formula, symmetry, method, net moment [μB per atom]
monoclinic K2Sc3Te6, C2/m, r2SCAN+rVV10, 0.00